Calculated properties

crystal & space group & system & functional & remark & strain perpendicular to the (100) plane [%] \\
\hline
WTiO4 & Cmmm & -1.5% biaxial strain in the (100) plane & DFT (PBEsol) & - & 0.570 \\
TiNiAl2 & Pmc21 & +2% biaxial strain in the (100) plane & DFT (PBEsol) & - & -1.456 \\
BaCuPbO$_4$ & I4mm & +1.5% biaxial strain parallel to (100) & DFT (PBEsol) & doubtful & -1.089 \\
AgCuS & Cmcm & +2.25% biaxial strain parallel to (100) & DFT (PBEsol) & doubtful & -2.072 \\